Simulation summary

r²SCAN gives ordered NaTa0.5Nb0.5O3 (Pmm2, #25) (1 + 1 superlattice) a volumetric mass density of 5.580 g/cm3, a nearest-neighbor distance averaged over all atoms of 2.033 Å, a lattice parameter along the a axis of 3.929 Å, a b-axis length of 5.589 Å, a unit cell dimension c of 5.636 Å and an average distance from Nb to its 6 nearest neighbors of 1.983 Å.
PBE gives GaY2N3 (P-3m1, #164) a volumetric mass density of 6.140 g/cm3, a nearest-neighbor distance averaged over all atoms of 2.332 Å, a lattice parameter along the a axis of 3.372 Å, a unit cell dimension c of 7.950 Å and an average distance from Ga to its 6 nearest neighbors of 2.272 Å.
PBE predicts that WNb (Pm-3m, #221) (1 + 1 superlattice) has a volumetric mass density of 13.50 g/cm3, a nearest-neighbor distance averaged over all atoms of 2.807 Å, a lattice parameter along the a axis of 3.241 Å, an average distance from W to its 8 nearest neighbors of 2.807 Å and an average distance from Nb to its 8 nearest neighbors of 2.807 Å.
PBEsol predicts that ZrHf2CBN (Pc, #7) (2 + 2 superlattice) has a volumetric mass density of 10.71 g/cm3, a nearest-neighbor distance averaged over all atoms of 2.280 Å, a lattice parameter along the a axis of 8.022 Å, a b-axis length of 6.602 Å, a unit cell dimension c of 5.682 Å and an angle between the a and c axes of the conventional cell of 90.21 degrees.